Calculated properties

[DFT-PBEsol] AgIn (space group R-3m, No. 166), +1% biaxial strain in the (0001) plane: εzz (z normal to the (0001) plane) = -0.767 %
[DFT-PBEsol] NaBiS2 (space group R-3m), +1.5% biaxial strain in the (0001) plane: εzz (z normal to the (0001) plane) = -1.319 %
[PBE+D3(BJ)] FeNbAs2Cl2 (space group P-6m2, No. 187), +1% biaxial strain in the (0001) plane: εzz (z normal to the (0001) plane) = -1.516 %
[DFT-PBEsol] rhombohedral perovskite LaGaO3, +0.75% biaxial strain in the (0001) plane: εzz (z normal to the (0001) plane) = -0.503 %
[DFT-r2SCAN] RuCo3Si8 (space group R-3m, No. 166), -1.2% biaxial strain in the (0001) plane: εzz (z normal to the (0001) plane) = 0.974 %
[DFT-PBEsol] HfMoFe2Sb2 (space group R3m), +0.5% biaxial strain in the (0001) plane: εzz (z normal to the (0001) plane) = -0.460 %
[DFT-PBE] Sc5Ga2N7 (space group R-3m, No. 166), +1.5% biaxial strain in the (0001) plane: εzz (z normal to the (0001) plane) = -0.653 %
[DFT-PBEsol] Be2Zn3S3Se2 (space group R3m, No. 160), -2.25% biaxial strain in the (0001) plane: εzz (z normal to the (0001) plane) = 1.227 %
[DFT-r2SCAN] CaHgGeSb2 (space group P-6m2, No. 187), -0.8% biaxial strain in the (0001) plane: εzz (z normal to the (0001) plane) = 1.128 %
[DFT-PBEsol] Ta2WMo2C5 (space group P3m1, No. 156), +1% biaxial strain in the (0001) plane: εzz (z normal to the (0001) plane) = -0.389 %
[rev-vdW-DF2] NbMoSe4 (space group P-6m2, No. 187), -3.6% biaxial strain in the (0001) plane: εzz (z normal to the (0001) plane) = 1.621 %
[PBE+D3(BJ)] ordered In0.75Ga0.25Se0.5S0.5 (space group P3m1, No. 156), -1% biaxial strain in the (0001) plane: εzz (z normal to the (0001) plane) = 0.612 %
[DFT-r2SCAN] In6PAs5 (space group P3m1, No. 156), +1.2% biaxial strain in the (0001) plane: εzz (z normal to the (0001) plane) = -0.712 %
[DFT-PBE] NbWCN (space group P3m1, No. 156), +0.75% biaxial strain in the (0001) plane: εzz (z normal to the (0001) plane) = -0.268 %
[PBE+D3(BJ)] ordered W0.5Mo0.5SSe (space group P3m1, No. 156), +2.4% biaxial strain in the (0001) plane: εzz (z normal to the (0001) plane) = -0.842 %
[DFT-PBEsol] ordered In1.5Ga0.5O3 (space group R3, No. 146), +1% biaxial strain in the (0001) plane: εzz (z normal to the (0001) plane) = -0.976 %
[PBE+D3(BJ)] cinnabar-type HgSe, +0.75% biaxial strain in the (0001) plane: εzz (z normal to the (0001) plane) = -0.606 %
[PBE+D3(BJ)] ordered WS0.5Se1.5 (space group P3m1, No. 156), +0.75% biaxial strain in the (0001) plane: εzz (z normal to the (0001) plane) = -0.276 %
[DFT-PBEsol] ordered Ga0.875Al0.125N (space group P3m1, No. 156), +2% biaxial strain in the (0001) plane: εzz (z normal to the (0001) plane) = -0.966 %
[rVV10] h-BN (space group P63/mmc), +2.4% biaxial strain in the (0001) plane: εzz (z normal to the (0001) plane) = 0.395 %
[DFT-PBE] ordered Mg0.25Zn0.75Se (space group P3m1, No. 156), +1.5% biaxial strain in the (0001) plane: εzz (z normal to the (0001) plane) = -0.936 %
[DFT-PBE] α-Li3N, -1% biaxial strain in the (0001) plane: εzz (z normal to the (0001) plane) = 0.101 %
[DFT-PBEsol] CaHfAs2 (space group R-3m, No. 166), +1% biaxial strain in the (0001) plane: εzz (z normal to the (0001) plane) = -0.847 %
[PBE+D3(BJ)] Hf2SSe3 (space group P-3m1), -2% biaxial strain in the (0001) plane: εzz (z normal to the (0001) plane) = 0.774 %
[rev-vdW-DF2] ordered VW0.5Mo0.5Te4 (space group P3m1, No. 156), +1% biaxial strain in the (0001) plane: εzz (z normal to the (0001) plane) = -0.788 %
[DFT-PBEsol] CaCuAlSb2 (space group P3m1, No. 156), +0.75% biaxial strain in the (0001) plane: εzz (z normal to the (0001) plane) = -0.674 %
[DFT-PBEsol] BeZnSeTe (space group P3m1, No. 156), -1.5% biaxial strain in the (0001) plane: εzz (z normal to the (0001) plane) = 0.730 %
[r2SCAN+D3(BJ)] TaWSe4 (space group P-3m1, No. 164), +0.5% biaxial strain in the (0001) plane: εzz (z normal to the (0001) plane) = -0.229 %
[PBE+D3(BJ)] TiSeTe (space group P-3m1, No. 164), -2% biaxial strain in the (0001) plane: εzz (z normal to the (0001) plane) = 2.324 %
[rev-vdW-DF2] WTaSe3Te (space group P3m1, No. 156), +1.2% biaxial strain in the (0001) plane: εzz (z normal to the (0001) plane) = -0.587 %
[DFT-PBEsol] ordered Mg0.2Zn0.8O (space group P3m1, No. 156), -1% biaxial strain in the (0001) plane: εzz (z normal to the (0001) plane) = 1.052 %
[PBE+D3(BJ)] Hf3SnSe8 (space group P-3m1, No. 164), +0.8% biaxial strain in the (0001) plane: εzz (z normal to the (0001) plane) = -0.556 %